First-principles data

Mg-doped Si3Ge (P-4m2, 6.25% of Ge sites substituted, 7.5×10²⁰ cm⁻³) (neutral dopants arranged periodically in an ordered alloy, fixed undoped r2SCAN cell, without spin-orbit interaction) was studied in TASK on r2SCAN geometries (remark: not checked against measurements; its carriers are neither clearly free nor bound; the valence band edge is ill-defined), where its dopant-induced energy shift of the lowest-lying state split from the valence-band edge equals -0.654 eV, its share of the valence-band-edge spectral weight in the lowest split level equals 23 %, its energy of the second-lowest VBM-derived level in the doped crystal relative to the undoped VBM equals 0.307 eV and its weight of the second-lowest split VBM level in the spectral function equals 75 %.

Within PBE0-D3(BJ)//ωB97X-D3(BJ), the gas-phase ion-pair formation e⁻ + Co(vtms)(CO)2(NO) → Co(vtms)(CO)2⁺ + NO⁻ + e⁻ (vtms: vinyltrimethylsilane) (remark: not checked against measurements) is found to have a thermochemical onset at 0 K of 7.81 eV.

Within transition-state theory on r2SCAN+rVV10, the reaction Ge-S + H2S → Ge-SH + H-S of one molecule with one Ge-S bond in amorphous phase of GeS2 (for one 2.15 Å Ge–S bond chosen for its low-energy transition state, attacked Ge coordinated by 3 S, leaving S by 2 Ge, Ge–S–Ge angle 105°) (remark: not checked against measurements; a learned potential made the glass; the attacked bond doesn't fully break; no tunnelling or back reaction) is found to have a log10 of the frequency factor in s⁻¹ at 25 °C, zero-point term included of 14.1, a log10 of the first-order rate constant in s⁻¹ at 400 °C for a molecule adjacent to the bond of 7.3, a decadic logarithm of the rate in s⁻¹, normalised per bond, with the dissolved molecules in equilibrium with 1 bar of gas at 400 °C of 6.7, a log10 of the frequency factor in s⁻¹ at 400 °C, zero-point term included of 13.4, a log10 of the first-order rate constant in s⁻¹ at 900 °C for a molecule adjacent to the bond of 9.7 and a decadic logarithm of the rate in s⁻¹, normalised per bond, with the dissolved molecules in equilibrium with 1 bar of gas at 900 °C of 6.1.

Within r2SCAN+rVV10, one H2O molecule in amorphous phase of La2Si2O7 (at one cell's bottleneck, in a ring of 2 La, 3 Si and 5 O atoms, centred 1.29 Å from the nearest atom of the undisturbed glass, closest contact H to O 1.82 Å, at the transition state) (remark: a learned potential made the glass; bonds of the glass change; for the intact gas, which may also react with the glass; a lower path may be missing) is found to have a net Bader charge on the molecule of -0.05 e, a max. bond length (molecule) of 0.988 Å, a max. glass-atom displacement of 1.35 Å and an E_strain (glass) of 0.96 eV.

Within r²SCAN, Ti on Y's site in cubic Y2O3 in Ia-3 (in its lowest form at each charge) (remark: the supercell may bias an open shell's anisotropy; not checked against measurements) is found to have a strain derivative of the defect formation energy, dE_f/dε, for biaxial tension in the (001) plane, q = -1, E_F at the VBM of 39 meV/%, a lowest slope of formation energy vs. tensile strain among defect orientations, uniaxial stress along [110], charge -1, Fermi level at the valence band maximum of 10 meV/% and a maximum strain derivative of the defect formation energy over orientations, uniaxial tension along [110], charge state -1, Fermi level at the VBM of 21 meV/%.

An O atom (neighbours Ga at 1.85 Å (which has 4 O), Ga at 1.85 Å (4 O), In at 2.31 Å (5 O); 2.44 Å from the defect) at an O vacancy (charge 0; the missing O was bonded to 2 In and 2 Ga; nearest metals In at 1.9 Å, Ga at 2.1 Å, Ga at 2.2 Å, In at 2.4 Å and Zn at 2.9 Å) in a-InGaZnO (In:Ga:Zn = 2:1:2) was studied in LAK with a full core hole on r2SCAN geometries (remark: such values missed their lab check; a learned potential made the glass; it may ionize in a larger cell), where its change in oxygen K-edge X-ray absorption onset energy from that of the same atom without the defect equals -0.16 eV and its ΔE_centroid (O K-edge XAS, relative to the same atom without the defect) equals -0.12 eV.

Within r2SCAN+rVV10, HfO2:Be (Pca2₁, 3.12% cation-site substitution, 1.56% of O sites vacant for charge balance) (epitaxially strained to the (001) plane of the polar phase at 0% biaxial strain, in its own lowest-energy orientation, single Hf31BeO63 SQS) (remark: not checked against measurements) is found to have a relative energy with respect to the ferroelectric Pca2_1 film of -0.1 meV per formula unit.

Within LAK on r2SCAN geometries, an O atom (bonded to 1 Ga and 3 Zn; 3.44 Å from the defect) at interstitial H (charge -1; as a hydroxyl; nearest metals Zn at 2.4 Å, Zn at 2.4 Å, Ga at 2.5 Å, Zn at 2.9 Å and Zn at 3.1 Å) in amorphous gallium-zinc oxide (1:2 Ga:Zn) (remark: such values missed their lab check; a learned potential made the glass; metals trap two of the electrons, and in HSE06 such forms are almost never as stable as charge +1; includes a lasting rearrangement of the glass; the sign means little, as η is near 1) is found to have a NQCC C_Q for ¹⁷O of -2.49 MHz.

Within r²SCAN, P on Ge's site in zinc-blende SiGe in F-43m (an ordered alloy, charge +1, Td symmetry) is found to have an average P–Si bond length (4 bonds of the defect P, 64-site supercell, single k-point) of 2.363 Å and a total spin magnetic moment of 0 Bohr magnetons.

Within optB88-vdW//rev-vdW-DF2, breakdown of OC(O)CC(O)O already adsorbed on iridium (100) into CC(O)O* and CO2* (remark: the same calculation in rev-vdW-DF2 missed its lab check) is found to have an intrinsic activation energy of the surface step, from the adsorbed reactant of 1.17 eV.

Within HSE06 ΔSCF on r2SCAN geometries, a Ga atom (with a share of the trapped electrons; neighbours O at 1.86, 1.92 and 2.08 Å; nearest metal Zn at 2.40 Å; 2.67 Å from the defect) at an O vacancy holding one H (charge -1; as H on metal; the missing O was bonded to 3 In and 1 Ga; nearest metals In at 2.2 Å, In at 2.6 Å, Ga at 2.7 Å, In at 2.8 Å and In at 3.3 Å) in a-InGaZnO (In:Ga:Zn = 5:1:6) (remark: not checked against measurements; a learned potential made the glass; it may ionize in a larger cell; metals trap two of the electrons, and in HSE06 such forms are almost never as stable as charge +1; without the cell's charged background, about 0.2 eV higher per unit of positive charge) is found to have a core-electron binding energy shift ΔCEBE of Ga 2p from the Ga mean in the defect-free film of -0.88 eV.

Within binary-encounter-Bethe (BEB) theory on G0W0 levels//ωB97X-D3(BJ), gaseous GaMe(NH3) (name: ammine(methyl)gallium) (remark: not checked against measurements) is found to have a total EI cross section (8 eV) of 0.364 Å², a total EI cross section (10 eV) of 1.06 Å², a total EI cross section (12 eV) of 1.76 Å², a total EI cross section (15 eV) of 3.12 Å², a total EI cross section (20 eV) of 5.36 Å² and a total EI cross section (30 eV) of 8.38 Å².

one additional Mo atom in a densified amorphous SiO2 network (E_F = E_g/2 above the VBM) was studied in DD-PBE0 on r2SCAN geometries (remark: not checked against measurements; the glass is a bond-switching model), where its thermodynamically stable charge state equals 2 e.

Within ωB97X-D3(BJ), the exit-channel complex of the gas-phase WO(CH3)Cl3 + Al(CH3)3 → WO(CH3)2Cl2 + Al(CH3)2Cl ligand exchange (S = 0) is found to have a S − S(separated reactants) at 298 K and 1 bar of -197.7 J/(mol K), a length of the extra chlorine-aluminum bond connecting the two reaction partners of 2.29 Å, a Cl-Al Mayer bond order (extra bond between the reactants) of 0.63 and a Hirshfeld charge of the first reactant fragment of 0.02 e.

Tantalum-site zirconium in hexagonal tantalum disilicide in P6222 was studied in r²SCAN (remark: not checked against measurements), where its defect formation energy of dissolved Zr, chemical potentials fixed by bulk Zr and bulk Ta equals -0.08 eV.

Ni in place of one Mo atom 1.4 Å below the Mo(100) surface was studied in RPBE on rescaled rev-vdW-DF2 geometries (remark: the same calculation in rev-vdW-DF2 missed its lab check on pure metals), where its energy of substituting an atom from ferromagnetic solid nickel for molybdenum, with the removed atom going to solid molybdenum equals 0.57 eV.